Computed values

| compound | symmetry | theory | result |
|---|---|---|---|
| Cu2Co3O4 | P1 | r²SCAN+U | ρ 5.49 g/cc; formation energy ΔEcp relative to the most competing phases 72 meV/atom |
| SrV2O4Se2 | P1, No. 1 | r²SCAN+U | ρ 4.61 g/cc |
| Cu3Zn2O5 | C2, No. 5 | r²SCAN | ρ 5.95 g/cc; formation energy ΔEcp relative to the most competing phases 34 meV/atom |
| La2AlCr2N5 | Cmcm, No. 63 | r²SCAN | ρ 6.12 g/cc; formation energy ΔEcp relative to the most competing phases 170 meV/atom; E_coh 5.36 eV per atom; N(EF) 0.32 per eV per atom |